compound  case  theory  remark  nuclear quadrupole coupling constant C_Q of ⁶⁷Zn [MHz]
a-Ga-Zn-O (cation ratio Ga:Zn = 1:5)  Zn atom (bonded to 4 O and 1 H; to 4 O without the defect; 1.78 Å from the defect) at interstitial H (charge -1; as H on metal; nearest metals Zn at 1.7 Å, Zn at 1.8 Å, Zn at 2.8 Å, Zn at 3.3 Å and Zn at 3.4 Å)  HSE06 on r2SCAN geometries  such values missed their lab check; a learned potential made the glass; usually not the lowest form at this charge  15.4